Simulation summary

Calculations on an In atom (bonded to 5 O at 2.09 to 2.20 Å) in amorphous InGaZnO4 with a low mass density of 5.53 g cm⁻³ (defect-free, melt-quenched sample 7) with DFT-r2SCAN (remark: such values missed their lab check, which had only other elements; a learned potential made the glass) yield a quadrupole coupling C_Q of ¹¹⁵In of 294 MHz and a field-gradient asymmetry η of 0.20.

Calculations on monoclinic HfO2 in P2_1/c (monoclinic baddeleyite phase, a < b < c, β = 100°, strained along the (010) normal, all other strain components zero) with DFT-r2SCAN yield a stiffness of the softest long-wavelength acoustic wave (at 7.5% tensile strain) of 33.8 GPa.

Calculations on the etch step (*O)2SiF(OH) + HF(g) → (*O)SiF2(OH) + *OH (HF breaking the Si-O back bond) on amorphous SiO2 (4.1 OH/nm²) (initial bond lengths at one Si site: Si–F 1.59 Å, Si–O 1.59, 1.61, 1.63 Å, cell area 1.45 nm²) with ωB97M-V//r2SCAN+rVV10 with a CCSD(T) cluster correction (remark: r2SCAN+rVV10 missed its lab check on barriers; a higher saddle may lie on the way; one patch of a glass that a learned potential made; one site of one small amorphous model; the reference surface relaxed to a lower form; the surface is metastable, as it has a lower form) yield an activation barrier (from the adsorbed state) of 1.27 eV, a transition-state energy (relative to the separated reactants) of 0.58 eV and a reverse barrier of 0.92 eV.

With LAK on r2SCAN geometries, we obtain for an In atom (neighbours O at 2.07, 2.12, 2.17, 2.27 and 2.30 Å; nearest metal Ga at 3.10 Å; 4.79 Å from the defect) at an O vacancy (charge +1; the missing O was bonded to 2 In and 1 Ga; nearest metals Ga at 1.8 Å, In at 2.5 Å, In at 2.6 Å, Ga at 2.9 Å and In at 3.6 Å) in amorphous In-Ga oxide (In:Ga = 3:1) (remark: not checked against measurements; a learned potential made the glass; it may ionize in a larger cell; the isotropic part lacks core polarization; this form is never the stable one in HSE06) an isotropic ¹¹⁵In hyperfine coupling of 36.2 MHz, a principal ¹¹⁵In hyperfine value (smallest in size) of 34.6 MHz, a principal ¹¹⁵In hyperfine value (middle in size) of 35.2 MHz and a principal ¹¹⁵In hyperfine value (largest in size) of 38.6 MHz.